Simulation summary

PtNiSi2 (Pmn2_1)
functional: HSE06 hybrid DFT
D(E) averaged from about 0.2 eV below to about 0.2 eV above EF: 0.230 states/eV per atom

MoTiSSe3 (Pm)
functional: TM
D(E) averaged from about 0.2 eV below to about 0.2 eV above EF: 0.578 states/eV per atom